Calculated properties

(0001) face of hexagonal-phase La2O3 after hydroxylation, with OH at an areal density of 10.0 nm⁻², surface O atom (bonded to H and 2 La, and to Hf of the adsorbate; level with the adsorbate-free surface's top heavy atom) beside the adsorbed product of the step O-Hf(NMe2)3* + H2O → O-Hf(NMe2)2(OH)* + HNMe2 (earlier: Hf(NMe2)4 binds at O-H and loses NMe2 as HNMe2), adsorbed at an areal density of 0.83/nm² by r²SCAN ΔSCF on r²SCAN+rVV10 geometries (remark: its lab check passed, but had no case like this; one of several forms of this termination; the surface is metastable, as it has a lower form; the product may have lower forms; a little less sure, as it converged slowly) → core-level O 1s binding energy (from the vacuum level of the adsorbate-free surface, calibrated to one measured line) 534.82 eV
Si(111) terminated with one H per outermost Si atom, etch step (*Si)SiI3 + I(g) → *Si• + SiI4(g) (I• breaking the last Si-Si back bond; once the site has reacted with 2 HI), cell area 1.15 nm² by HSE06-D3(BJ)//r²SCAN+rVV10 (remark: this method missed its lab check on barriers; its electronic state is in doubt; other bonds change too; semilocal DFT tends to lower or remove radicals' barriers; the path was followed in a higher electronic state) → activation barrier (from the adsorbed state) 1.31 eV, reverse barrier (from the adsorbed products) 2.54 eV
arsenic vacancy (V_As) in the vicinity of the Al2O3/In0.5Ga0.5As(110) interface, 5.0 Å deep in In0.5Ga0.5As, measured from interface 1 (upper (110) face of In0.5Ga0.5As against Al2O3), 2 Ga + 2 In neighbours by HSE06 (remark: one site in one model; includes a wider rearrangement of the stack; not converged with the cell's size; this method missed its lab check) → effective correlation energy U (charge -1) 0.80 eV, effective correlation energy U (charge -2) -0.21 eV
AlSb in F-43m, P on Al's site, charge +1, 1 unpaired electron, no free-carrier scattering, 1e20 defects/cm³ by r²SCAN + T-matrix and Boltzmann transport (remark: this method missed its lab check on dopants that give free carriers; the defect's scattering is probably a little low; leaves out scattering by the defect's spin or reorientation) → mean phonon-defect scattering rate from the force-constant change alone (0.5 THz) 0.18 ns⁻¹, mean phonon-defect scattering rate from the force-constant change alone (1 THz) 4.6 ns⁻¹, mean phonon-defect scattering rate from the force-constant change alone (1.5 THz) 75 ns⁻¹, mean phonon-defect scattering rate from the force-constant change alone (2 THz) 56 ns⁻¹, mean phonon-defect scattering rate from the force-constant change alone (3 THz) 35 ns⁻¹
HfO2 (hafnium oxide), PKA on the O sublattice, baddeleyite, monoclinic angle β = 99°, a < b < c, 4 Hf nearest neighbours, 192-atom box at 0 K, PKA ~3° off the line of a bond, moving away from that neighbour, 43° off the direction to a bonded neighbour, 129° from c, path passing 0.9 Å from the O atom 3.7 Å in front by r²SCAN molecular dynamics → farthest excursion of the struck atom (after a recoil of 32.6 eV) 5.24 Å, farthest excursion of the struck atom (after a recoil of 35.7 eV) 5.45 Å
bare Rh(111), band of the Ti-Cl stretch of Cl bonded to Ti (one mode per cell) at the reacting site before the step TiCl3* → TiCl2* + Cl* (earlier: TiCl4 dissociates at its bond to Cl), 1.0 nm² cell by rev-vdW-DF2 (remark: not checked against measurements) → infrared intensity (per cell, field normal to the surface) 29 km/mol
α-quartz SiO2(0001) with 9.7 geminal silanols per nm², C atom (in C2H6In; bonded to 3 H and In; one of 2 alike) of the adsorbed product of the step O-H* + InMe3 → O-InMe2* + CH4, coverage 0.70 per nm² by r²SCAN ΔSCF on r²SCAN+rVV10 geometries (remark: not checked against measurements; the product may have lower forms) → core-level C 1s binding-energy shift (relative to C bonded to 3 H and In in gaseous InMe3) 0.06 eV, initial-state part of the C 1s shift (relative to C bonded to 3 H and In in gaseous InMe3) 0.76 eV, final-state (screening) part of the C 1s shift (relative to C bonded to 3 H and In in gaseous InMe3) -0.70 eV
SiH2Cl2_ad on the CoSi(100) facet terminated by both Co and Si and already bearing CH2CHCH2 at a surface density of 3.4 nm⁻², A = 1.17 nm² by r²SCAN+rVV10//rev-vdW-DF2 (remark: the same calculation in rev-vdW-DF2 missed its lab check on clean surfaces; the layer rearranges into a higher form than its reference, and a lower one may exist; an adsorbed state may be short-lived; it may split as it lands; the slab's lower magnetic state isn't used) → adsorption energy (negative if bound) -1.37 eV, change in adsorption energy from the clean surface (positive if weaker) 0.50 eV
bare Mo(110), band of the umbrella of CH3 bonded to N (2 modes per cell) at the reacting site before the step NMe2* → NMe* + CH3* (earlier: NMe2 is adsorbed alone), 1.1 nm² cell by rev-vdW-DF2 (remark: not checked against measurements) → infrared intensity (per cell, field normal to the surface) 1.0 km/mol
Ir (iridium) in Fm-3m, randomly distributed Ag_Ir substitutional defects, c = 12.0/100 per lattice site by PBEsol → density of states at the Fermi level 0.96 states/(eV atom)
gas-phase dissociative electron attachment e⁻ + ZnEt2(OH2) → ZnEt(OH2) + C2H5⁻ by CCSD(T)//ωB97X-D3(BJ) (remark: not checked against measurements) → thermochemical threshold energy at 0 K 3.25 eV
amorphous InGaZnO4 capped with amorphous Al2O3, O atom (bonded to 2 Ga at 1.89 to 1.97 Å and 1 Zn at 2.03 Å; 2.3 Å from the defect's centre; 2.3 Å into the amorphous InGaZnO4 from the interface) at N on O's site with added H (charge 0; 0.7 Å into the amorphous InGaZnO4 from the interface) in a stack by r²SCAN ΔSCF on HSE06 geometries (remark: atoms' shifts narrowly missed their lab check; one small model of the interface; includes a wider rearrangement of the stack) → core-level O 1s binding-energy shift (relative to the mean line inside the amorphous InGaZnO4 without the defect) -0.52 eV
ordered Hf0.5Zr0.5O2 in Pc, carbon substitutional on oxygen, O site, 2 Hf + 2 Zr neighbours at a mean 2.19 Å, net moment 1 μB at charge -1 and 0 μB at charge -2 by HSE06 (remark: one charge is never the lowest (negative U); the host also self-traps holes; such values missed their lab check) → emission width at 0 K (hole capture at charge -2) 0.49 eV
MoP (molybdenum phosphide) in P-6m2, substrate-free layer, 3.02 nm thick, parallel to the (0001) plane, thickness 19 atomic layers, two Mo-terminated surfaces, plus an ordered top-side N adlayer, areal density 5.5 at./nm² by PBEsol + non-self-consistent spin-orbit coupling on rescaled r²SCAN geometries → density of states at the Fermi level (per atom of the conductor) 0.491 states/(eV atom)
the reaction Al(C2H5)(EtCp)* → Al(EtCp)* + C2H5* on Al-terminated Ni2Al3(10-11) by harmonic transition-state theory on RPBE//rev-vdW-DF2 (remark: an adsorbate's ring lies on the surface, and has nearly left its metal; the barrier may be too low, as DFT didn't follow the whole path; the barrier may be far too high, as the path may not begin at the reactant's lowest pose) → log10 of the forward rate constant in s⁻¹ (200 °C) 7.9, log10 of the forward rate constant in s⁻¹ (300 °C) 8.9, log10 of the forward rate constant in s⁻¹ (400 °C) 9.5
a-In-Zn-O (cation ratio In:Zn = 5:1), In atom (bonded to 4 O; 3.07 Å from the defect) at interstitial H (charge +1; as a hydroxyl; nearest metals In at 2.6 Å, In at 2.7 Å, In at 2.8 Å, In at 2.9 Å and In at 3.1 Å) by LAK on r²SCAN geometries (remark: such values missed their lab check, which had only other elements; a learned potential made the glass) → quadrupole coupling C_Q of ¹¹⁵In 195 MHz
P21/c monoclinic phase of Hf0.5Zr0.5O2 with Ce dopants occupying 12.5% of cation sites, Hf14Zr14Ce4O64 SQS supercell, one configuration, matched to the polar phase's (001) plane at 0% biaxial strain, own lowest-energy orientation by r²SCAN (remark: not checked against measurements) → energy relative to the polar Pca21 film -19.0 meV per formula unit
bare Ru(0001) surface, band of the in-plane vibration of H bonded to three Ru (2 modes per cell) at the reacting site after the step RuCp2 → C10H9Ru* + H* (RuCp2 dissociates at a C-H bond of a ring), simulation cell of 1.0 nm² by r²SCAN+rVV10 (remark: not checked against measurements; the product may have lower forms) → infrared intensity (per cell, field normal to the surface) 0.8 km/mol
Ti in P63/mmc, free-standing 3.94 nm thick (0001) film, 17 atomic layers, 300 K, current along [1-100] by RPBE on rescaled r²SCAN geometries (remark: not checked against measurements; functionals differ widely on its moments) → ballistic conductance per width 30.4 G₀/nm, ballistic conductance per cross-sectional area 0.592 ×10¹⁵ S/m², ratio to the bulk's ballistic conductance per area 0.984, ratio to the bulk's conductivity (at the same constant relaxation time) 0.884, share of the ballistic conductance in the majority spin channel 51 %
dangling bond on an N atom bonded to two Si, near Si3N4/polar-Al0.25Ga0.75N interfaces, 4.8 Å into the amorphous Si3N4 from interface 2, the N face, (000-1), of Al0.25Ga0.75N against Si3N4, total charge 0, reaction: N-H + H′2 → N-H′ + HH′ by RPBE (remark: one path at one site in one model; more than one step, with one saddle converged; HSE06 and r2SCAN have different tops; not checked against measurements) → energy of the transition state relative to the neutral passivated site alone and H2 in the gas 2.59 eV
reaction Ni(CH2CHCH2)(Cp)* → Ni(CH2CHCH2)* + (Cp)* on Ni/Si-terminated NiSi(111) precovered with 7.8 Ni per nm², A = 1.16 nm² by rev-vdW-DF2 (remark: this method missed its lab check on clean surfaces' barriers; an adsorbed state may be short-lived; only an estimate, as no saddle converged) → activation barrier from the adsorbed reactant 0.08 eV
Pca2₁ ZrO2 with 3.12% Zn on cation sites, compensated by vacancies on 1.56% of O sites, (001)-oriented film at 0% biaxial strain, single Zr31ZnO63 special quasirandom structure, lowest unconstrained polarization-switching path found for 32 formula units by r²SCAN (remark: not checked against measurements) → switching barrier 26.7 meV per formula unit
Al2O3(0001) (α phase, clean surface), W atom (bonded to O and 4 Cl, and to O of the surface) of intact adsorbed WOCl4, adsorbed at an areal density of 0.73/nm² by r²SCAN ΔSCF on r²SCAN+rVV10 geometries (remark: not checked against measurements; partly dissociated, with a bond stretched by over 18%; at best metastable, as a reacted form is lower; a bond of the surface opens; less sure for a transition metal in a compound) → initial-state part of the W 4f7/2 shift (relative to W bonded to O and 4 Cl in gaseous WOCl4) 0.07 eV
rhombohedral lanthanum aluminate in R-3c, germanium substitutional on aluminum by r²SCAN with HSE06 band edges (remark: a further charge may be stable; this method missed its lab check) → highest stable charge 1 e, lowest stable charge 0.00 e